| Compound | Symmetry | Method | Result |
|---|---|---|---|
| Pd$_{5}$TlY | No. 65 | r²SCAN | crystal density 11.30 g cm⁻³; decomposition energy (negative if stable) 20 meV atom⁻¹; E$_{coh}$ per atom 4.41 eV atom⁻¹; electronic DOS g(E$_{F}$) 0.25 per eV per atom |
| Ba$_{2}$Ca$_{2}$CsH$_{5}$S$_{4}$Sr$_{2}$ (110) surface | No. 139 | r²SCAN | surface energy σ 0.42 J/m² |
| Fe4As5Te3 | P1 | r²SCAN | atomic volume 17.4 Å3/atom |
| B9C3N8 | C2/m | HSE06 | calculated direct band gap 1.53 eV |